Q: What does DFT (PBEsol) give for Pb₃SrO₄ (space group Pm3̄m)?
A: The Debye temperature (elastic) is 279.1 K.

Q: What does HSE03 give for CuRh₂Mo (space group I4/mmm)?
A: The Debye temperature (elastic) is 438.7 K.

Task: estimate the DFT (PBEsol) result for BiCuO₂ (space group C2/m).
Answer: Debye temperature (elastic) 198.2 K

Task: estimate the DFT (PBEsol) result for Pd₂LaMg (space group R3̄m).
Answer: Debye temperature (elastic) 242.6 K

Q: What does SevenNet-0+D3(BJ) (machine-learned potential) give for Zn₃Sb₂O₆ (space group P2₁/c)?
A: The Debye temperature (elastic) is 237.9 K.

Task: estimate the EAM (force field) result for Ag₃Ni₄Co (space group Cmmm).
Answer: Debye temperature (elastic) 270.6 K

Q: What does DFT (PBEsol) give for Ir3Zn (space group P-6m2)?
A: The Debye temperature (elastic) is 375.7 K.

Task: estimate the DFT (PBEsol) result for SnSi₈C (space group Cm).
Answer: Debye temperature (elastic) 530.2 K

Q: What does DFT (PBEsol) give for NiMoB₂ (space group P2₁/m)?
A: The Debye temperature (elastic) is 722.4 K.

Q: What does MACE-MPA-0 (machine-learned potential) give for Ga₃InPd₁₈Ta₂ (space group I4/mmm)?
A: The Debye temperature (elastic) is 321.7 K.

Task: estimate the MACE-MPA-0 (machine-learned potential) result for PtPdCo₆Ti₈ (space group P2/m).
Answer: Debye temperature (elastic) 211.1 K

Task: estimate the DFT (r2SCAN) result for Sr2Bi3 (space group Immm).
Answer: Debye temperature (elastic) 156.8 K